Calculated properties

With PBEsol, we obtain for monoclinic HfNb2O8Zr in Pm an average distance from Nb to its 7 nearest neighbors of 2.106 Å.

With PBE, we obtain for a neutral Pb vacancy (next to 1 C) in Pb3C2Ge in P3m1 (24-atom cell) a largest host-atom relaxation distance of 0.770 Å.

Calculations on orthorhombic HfZrO4 (HZO) in Pmmm with r2SCAN+rVV10 yield a computed band-gap energy of 4.1 eV.

With PBE+D2, we obtain for monoclinic NiTe2 (nickel ditelluride) in C2/m (with -0.75% equibiaxial strain applied parallel to (10-10)) an electronic density of states near the Fermi level (within about 0.4 eV) of 0.527 states/eV per atom.

With r2SCAN+D3(BJ), we obtain for a sheet of W2SSe2Te in Cm (1 layer) an average nearest-neighbor distance of 2.502 Å, a thickness between the outermost atoms of 3.515 Å, a length of lattice vector a of 3.327 Å and a b of 5.750 Å.

With HSE06@PBE, we obtain for trigonal CdMg2O3 in P-3m1 a computed band-gap energy of 3.4 eV.

With PET-MAD-S 1.6 (machine-learned potential), we obtain for monoclinic IrSi4Ti3 in Pm a formation enthalpy of -0.7 eV/atom.

Calculations on the V_Ge^0 defect (site 2 of 6) in trigonal CGe3 in P3m1 (32-atom supercell, Ge-rich conditions) with PBE yield a formation energy of -0.1 eV.

With BLYP, we obtain for the (100) face of monoclinic MoN6Ti5 in C2/m (film thickness 13.4 Å) an electronic density of states near the Fermi level (within about 0.2 eV) of 0.469 states/eV per atom.

Calculations on the V_Hf^0 defect in tetragonal GeHf2 in I4/mcm (24-atom simulation cell) with r2SCAN yield an electronic density of states near the Fermi level (within about 0.4 eV) of 0.598 states/eV per atom.

With PBE, we obtain for the (001) face of monoclinic CoMo2S4 in C2/m (film thickness 10.8 Å) a surface energy of 1.7 J/m^2.

With LDA, we obtain for ScAlN2 in P3m1 (remark: doubtful: it includes the strain energy of another functional's geometry) a formation enthalpy of -1.8 eV/atom.

When Cu (Fm-3m) is measured, the work function is 4.4 eV (solid, thermionic emission). Calculations on the (0001) face of 4H-copper (film thickness 10.3 Å) with PW91 yield an E_vac − EF of 4.8 eV.

Calculations on the (11-20) face of hexagonal LiORb in P63/mmc (film thickness 6.8 Å) with LDA yield an average nearest-neighbor distance of 2.026 Å, a slab thickness between the outermost nuclei of 8.560 Å and a min. internuclear distance of 1.717 Å.

Calculations on hcp elemental silver with PBE (remark: doubtful) yield an electronic density of states near the Fermi level (within about 0.4 eV) of 0.275 states/eV per atom.

With PBE, we obtain for trigonal Al4Bi2PSb in P3m1 a length of lattice vector a of 4.331 Å, a c-axis lattice parameter of 14.31 Å, a calculated density of 4.848 g/cm^3, an average nearest-neighbor distance of 2.610 Å and a min. internuclear distance of 2.402 Å.